Computed values

compound & symmetry & functional & remark & energy of mixing from Ti4NiZn and V4NiZn in the P4/mmm structure [meV/atom] \\
\hline
ZnNiV$_{3}$Ti & I4/mmm, no. 139 & BEEF-vdW & doubtful: the cell and its end members may not have kept one structure & 45.47 \\